At the rev-vdW-DF2//r²SCAN+rVV10 level, the reaction O-GaMe2* + H2O + H2O → O-GaMe(OH)* + CH4 + H2O (co-reactant's ligand exchange; following O-H* + GaMe3 → O-GaMe2* + CH4; the grafted Ga is bonded to one O and one OH of the surface) on hydroxylated α-cristobalite SiO₂(101) with 4.9 single silanols per nm² (1.63 nm² cell) (remark: not checked against measurements) shows a pre-reaction co-adsorption energy of both molecules, negative for binding of -1.48 eV, a reaction energy with both reactants and products at infinite separation of -1.09 eV, a reaction energy ΔE, separated reactants → adsorbed products (before desorption) of -2.03 eV and a total desorption energy of the two gaseous products of 0.94 eV.